Computed values

compound, symmetry, case, functional, remark, result
wurtzite GaN with 16.7% Sc on the cation sublattice, -, "zero external stress, single Ga₄₀Sc₈N₄₈ SQS cell, lowest-lying free (unconstrained) switching path found, 48-f.u. cell", DFT-LDA, not checked against measurements, "energy barrier to polarisation reversal, ΔEb 102.6 meV per formula unit"
Ca₅Ge₆Pd₆, Im-3m, r2SCAN-relaxed structure, DFT (PBEsol), -, ⟨vF⟩ 6.29 ×10⁵ m/s
2-atom Sn cluster on TiN(111) capped by 1 ML NH occupying the N sites of the following layer, -, "lowest-energy isomer identified, without surface reaction", r2SCAN+rVV10, this method missed its lab check; an idealized termination, energy gain per atom on clustering of isolated adatoms (positive if clustering is favourable) -0.27 eV; energy cost of splitting off one atom as an isolated adatom -0.55 eV; average energy per atom needed to remove all atoms of the cluster from the surface to vacuum as free atoms 2.19 eV
"SiO₂(101) (α-cristobalite, OSiMe3: 2.4 nm⁻², OH: 2.4 nm⁻²)", -, "F atom (in CHF2; bonded to C; one of 2 alike) of reacted CF2 (turned into CHF2 (with H from the slab, on C)), coverage 0.61 × 10¹⁴ cm⁻²", PBEsol ΔSCF on r2SCAN+rVV10 geometries, not checked against measurements; one of several forms of this termination; other products may be lower, F 1s core-level shift (CLS) from the line of F bound to C in gas-phase CF₂ -3.39 eV
S-substitutional Te in freestanding ML 1T-HfS₂, -, -, rev-vdW-DF2, -, stable defect charge q (EF = midgap) 0.00 e
amorphous indium gallium zinc oxide with an atomic ratio of In:Ga:Zn = 2:2:1, -, "O atom (bonded to 1 In and 2 Ga; 2.80 Å from the defect) at interstitial H (charge -1; as H on metal; nearest metals In at 1.9 Å, In at 2.0 Å, Ga at 2.8 Å, Ga at 3.0 Å and In at 3.3 Å)", LAK on r2SCAN geometries, such values missed their lab check; a learned potential made the glass; usually not the lowest form at this charge, ¹⁷O quadrupole coupling C_Q (eQV_zz/h) 4.59 MHz
amorphous InGaZnO₄ surface with an OH density of 6.9 nm⁻², -, "reaction O-H* + O-WF5* → (O)2WF4* + HF (later ligand exchange; following O-H* + WF6 → O-WF5* + HF; the grafted W is bonded to one O and one OH of the surface), 1.16 nm² surface cell", transition-state theory on r2SCAN+rVV10, this method missed its lab check on barriers; one patch of a glass that a learned potential made, "log₁₀ of the first-order rate constant for barrier crossing at 100 °C, in s⁻¹ 2.0; log₁₀ of the first-order rate constant for barrier crossing at 200 °C, in s⁻¹ 4.4; log₁₀ of the first-order rate constant for barrier crossing at 300 °C, in s⁻¹ 5.9; log₁₀ of the first-order rate constant for barrier crossing at 400 °C, in s⁻¹ 6.9"
*CCH₂CHC → *CCHCHC + *H over Ir(211), -, -, rev-vdW-DF2, not checked against measurements, reaction energy for separately adsorbed reactants and products -0.28 eV
the gas-phase reaction HfBr(OMe)3 → HfBr(OMe)2 + OMe, -, -, ωB97M(2)//PBE0-D3(BJ), not checked against measurements, ΔH_diss(298 K) of the bond 496.2 kJ mol⁻¹
"aqueous Si(OH)₃-CH₂CH₂SiH₃ + H2O reaction (Si–C cleavage, cluster model of SiC or SiCO)", -, "direct mechanism in pure water, no adduct, 3 extra explicit H2O", r2SCAN-D4/SMD//B3LYP-D4, this method missed its lab check; the change with temperature is unreliable, decadic logarithm of the Eyring–Polanyi rate per bond in s⁻¹ at 80 °C in neat water -15.5; decadic logarithm of the Eyring–Polanyi rate per bond in s⁻¹ at 160 °C in neat water -12.0
gaseous GaCl(NH2), -, name: amidochlorogallium, ωB97X-D3(BJ), -, stockholder (Hirshfeld) charge on Ga 0.39 e; stockholder (Hirshfeld) charge on Cl -0.24 e; Hirshfeld charge on the NH2 ligand -0.15 e; Hirshfeld atomic spin population of gallium 0.75; Hirshfeld atomic spin population of chlorine 0.13; sum of Hirshfeld atomic spin populations over the amido ligand 0.12
the aqueous cleavage of the In-As bond of In(OH)2(H2O)-AsH2 (a cluster model of InAs) by HF2⁻, -, "3 further explicit waters, etchant at 1 mol/L, a path on which the metal first binds the new group", ωB97M-V/C-PCM//B3LYP-D4, "this method missed its lab check; the change with temperature is unreliable; the metal has fewer neighbors than in many solids, so may react far more easily than its film; the metal may hold too few waters; ωB97M-V's barriers on metals are below measured ones", base-10 logarithm of the per-bond Eyring rate in s⁻¹ at 80 °C and an etchant concentration of 1 mol L⁻¹ -4.5